Simulation summary

With rev-vdW-DF2, we obtain for Al/Ir-terminated IrAl(110) with one outermost Al atom replaced by Zn a height of Zn above the clean surface's top atoms of 0.17 Å, a displacement of Zn from the lattice site of 0.17 Å, a distance from Zn to the nearest Ir of 2.66 Å, a distance from Zn to the nearest Al of 3.00 Å, a Bader charge of Zn of 0.39 e and a largest displacement of a host atom of 0.04 Å.

Calculations on an F atom (in C2HF3O2; bonded to C; one of 3 alike) of reacted CF3COOH (turned into C3H4F3O2 (with CH3 from the slab, on Si)) on (101) face of alpha-cristobalite SiO2 with 2.4 O-bound trimethylsilyl groups and 2.4 OH groups per square nanometre (adsorbed at a surface density of 0.61 × 10¹⁴ per cm²) with PBEsol ΔSCF on r2SCAN+rVV10 geometries (remark: not checked against measurements; one of several forms of this termination; other products may be lower) yield a core-level F 1s binding-energy shift (relative to F bonded to C in gaseous CF3COOH) of -1.57 eV.

With LAK ΔSCF on r2SCAN geometries, we obtain for a Zn atom (neighbours O at 1.89, 1.95 and 2.04 Å; H at 1.74 Å; nearest metal Ga at 3.02 Å; 1.74 Å from the defect) at an O vacancy holding one H (charge -1; as H on metal; the missing O was bonded to 1 In and 2 Zn; nearest metals Zn at 1.9 Å, In at 2.2 Å, Zn at 2.4 Å, Ga at 3.0 Å and Zn at 3.5 Å) in a-InGaZnO4 (remark: not checked against measurements; a learned potential made the glass; metals trap two of the electrons, and in HSE06 such forms are almost never as stable as charge +1; without the cell's charged background, about 0.2 eV higher per unit of positive charge) a core-level Zn 2p binding-energy shift (relative to its element's mean in the defect-free film) of 0.21 eV.

Calculations on the first transition state in the aqueous oxidation of the Si-Ge bond of SiH(GeH3)(OH)-GeH3 (a cluster model of SiGe) by peracetic acid (3 further explicit waters, etchant at 1 mol/L, multistep oxidation; at this point: Si-O forms and 2 H transfers) with ωB97M-V/SMD//B3LYP-D4 yield a Si-Ge Wiberg bond order (bond to the leaving group) of 0.94, an intrinsic atomic orbital charge on the central Si of 0.78 e, an intrinsic atomic orbital charge on the leaving Ge of 0.18 e and a Si-O Wiberg bond order (forming bond) of 0.35.

Calculations on wurtzite AlN with Mg on 8.33% of the cation sites and Ti on 8.33% of the cation sites ((0001) film at -2% biaxial strain, one quasi-random Al40Mg4Ti4N48 cell) with r2SCAN+rVV10 yield a volume per cation site of 20.79 Å³, a c/a ratio of 1.637, a mean internal parameter u of 0.3783 and a mean in-plane stress (positive if tensile) of -9.2 GPa.

With r2SCAN+rVV10, we obtain for the removal of one surface atom as InF3(g) on fluorinated bixbyite In2O3(111), with 3.4 bridging F per nm², after replacing 0.6 O per nm² by 2 F each (1.78 nm² cell) (remark: not checked against measurements; an upper bound) a removal energy (at the easiest site found, with any ligands taken from the surface) of 7.71 eV.

With optB88-vdW//rev-vdW-DF2, we obtain for the reaction CH* → C* + H* on Al/Sc-terminated Al3Sc(111) precovered with 14.6 N per nm² (1.16 nm² cell) (remark: not checked against measurements; the surface itself rearranges; the layer rearranges into a lower form than its reference; the layer rearranges into a higher form than its reference, and a lower one may exist; the layer has a lower arrangement that the search missed; may include a further rebuilding of the surface) a reaction energy (each species adsorbed separately) of -0.98 eV.

With PBEsol ΔSCF on r2SCAN+rVV10 geometries, we obtain for a Ru atom (in C9H10O3Ru; bonded to 4 C and O, and to 2 Ru of the surface) of reacted tricarbonyl(2,3-dimethylbutadiene)ruthenium (split into C8H10O2Ru (on Ru) and CO (on Ru)) on pristine ruthenium (0001) substrate (adsorbed at a surface density of 0.99 × 10¹⁴ per cm²) (remark: its lab check passed, but had no case like this; other products may be lower; less sure for a transition metal in a compound) a core-level Ru 3d5/2 binding energy (from the Fermi level, calibrated to one measured line) of 280.16 eV and a core-level Ru 3d5/2 binding-energy shift (relative to the substrate's own line) of 0.17 eV.

With transition-state theory on HSE06-D3(BJ)//r2SCAN+rVV10, we obtain for the reaction O-H* + HfCl4 → O-HfCl3* + HCl at a full inhibitor layer of CF3COOH (bound by CF3COOH + OH* → C2O2F3* + H2O; 4.2 per nm²), less one molecule per cell, on amorphous HfO2 with 6.7 OH/nm² (1.19 nm² periodic slab, gas held at 10 Pa) (remark: not checked against measurements; from a constrained structure, not a true saddle; one patch of a glass that a learned potential made; the products lie above the transition state; with estimated vibrations) a log10 of the net rate per site in s⁻¹, ignoring competing reactions (150 °C) of -2.4, a log10 of the net rate per site in s⁻¹, ignoring competing reactions (250 °C) of -1.6 and a log10 of the net rate per site in s⁻¹, ignoring competing reactions (350 °C) of -1.3.

Calculations on manganese substituted on the Al sublattice at the symmetric (101)[010] tilt grain boundary in θ-CuAl2 (areal solute density 4.34 atoms/nm²) with DFT-PBEsol (remark: a lower structure of the clean boundary exists) yield a magnetic moment of the Mn solute of 3.45 μB.

With PBEsol ΔSCF on r2SCAN+rVV10 geometries, we obtain for an O atom (in C5MoO5; bonded to C, and to Ru of the surface; one of 2 alike) of reacted Mo(CO)6 (split into C5MoO5 (on Al and Ru) and CO (on Al and Ru)) on clean (110) surface of RuAl (adsorbed at a surface density of 1.00 × 10¹⁴ per cm²) (remark: not checked against measurements; other products may be lower) a core-level O 1s binding-energy shift (relative to O bonded to C in gaseous hexacarbonylmolybdenum, after adding the adsorbate-free surface's work function) of -4.04 eV.

With ωB97M-V//ωB97X-D3(BJ), we obtain for the gas-phase ionizing electron–MoH3 collision yielding H + MoH2⁺ + 2e with the ion in a rearranged structure (remark: not checked against measurements) a thermochemical threshold energy at 0 K of 9.45 eV.

Calculations on a Zn atom (neighbours O at 1.92, 1.94, 2.06 and 2.24 Å; nearest metal Zn at 3.12 Å; 1.92 Å from the defect) at an O vacancy (charge +2; the missing O was bonded to 1 In and 3 Zn; nearest metals Zn at 1.9 Å, In at 2.1 Å, Zn at 2.2 Å, Zn at 3.1 Å and Zn at 3.2 Å) in a-In-Zn-O (cation ratio In:Zn = 1:1) with DFT-r2SCAN (remark: not checked against measurements; a learned potential made the glass; without the cell's charged background, about 0.2 eV higher per unit of positive charge; with the core hole its sign may differ) yield an initial-state Zn 1s binding-energy shift (relative to its element's mean in the defect-free film) of 0.69 eV and an initial-state Zn 1s binding-energy shift (relative to the same atom without the defect) of 0.87 eV.

Calculations on interstitial O in amorphous In-Ga oxide (In:Ga = 2:1) (at a site where it rests at charge 0 as a peroxide ion, with O bonded to In at 2.12 Å, In at 2.19 Å, and O bonded to In at 2.22 Å, In at 2.25 Å, In at 2.35 Å) with DFT-HSE06 (remark: a learned potential made the glass; not checked against measurements, and a related check on crystals missed; a single hole may be bound too weakly; one site in one model) yield a transition level below conduction band (0/-1) of 0.04 eV, a transition level below conduction band (-1/-2) of 1.44 eV, a transition level above valence band (0/-1) of 2.49 eV and a transition level above valence band (-1/-2) of 1.09 eV.

Calculations on the open ledge with line direction [11-2] on the (111)-oriented surface of iridium (Fm-3m) (unreconstructed monatomic step, vicinal (132) surface, terrace width 5.4 Å, Ir atom with coordination number 10 (cutoff 3.25 Å)) with DFT-PBEsol yield an outward displacement from the bulk site (normal to the vicinal surface) of 0.02 Å, a mean change in its bond lengths from the bulk of -0.3 % and a centre of its occupied d states (relative to the Fermi level) of -3.39 eV.

With r2SCAN+rVV10, we obtain for (ethylcyclopentadienyl)(pyrrolyl)ruthenium adsorbed on TiN(111) ending in a complete oxygen layer at the would-be nitrogen sites, with every third O atom bonded to H (slab cell with a surface area of 0.93 nm²) (remark: not checked against measurements) a molecular adsorption energy (negative if bound) of -1.35 eV.